First-principles data

A surface Hf atom (bonded to 7 O, and to N of the adsorbate; 1.9 Å below the adsorbate-free surface's top heavy atom) beside reacted W(NtBu)2(NMe2)2 (turned into C12H31N4OW (with OH from the slab, on Hf and O)) on HfO2(-111) (monoclinic, hydroxylated, 2.3 terminal OH nm⁻² + 2.3 bridging OH nm⁻²) (coverage 0.57 per nm²) was studied in r2SCAN ΔSCF on r2SCAN+rVV10 geometries (remark: its lab check passed, but had no case like this; other products may be lower; less sure for a transition metal in a compound), where its Hf 4f7/2 chemical shift referenced to the substrate's own Hf 4f7/2 line equals 0.14 eV, its Hf 4f7/2 BE shift from the substrate line (initial-state part only) equals 0.23 eV and its Hf 4f7/2 XPS shift due to final-state effects, measured from the substrate's own peak equals -0.09 eV.